formula  symmetry  system  theory  remark  result
Mo₂AsS₂  P1̄, #2  neutral V_As, 30-site supercell  BEEF-vdW  -  density of states N(E) averaged over approximately EF ± 0.4 eV 0.365 states/eV per atom
CoPtNi3Cu2Al7  Amm2  -  vdW-DF2  -  density of states N(E) averaged over approximately EF ± 0.4 eV 0.329 states/eV per atom; DOS spin polarization near EF -0.90 %; largest local magnetic moment (spin contribution) 0.317 Bohr magnetons
Ti₂Co  I4/mcm, #140  neutral Ti_Co, 24-site supercell  PBEsol  -  density of states N(E) averaged over approximately EF ± 0.4 eV 1.397 states/eV per atom
SrFe₂In₃  Cmcm, #63  -  r2SCAN+rVV10  not the ground state  density of states N(E) averaged over approximately EF ± 0.4 eV 0.613 states/eV per atom; DOS spin polarization near EF -42.20 %; largest local magnetic moment (spin contribution) 2.817 Bohr magnetons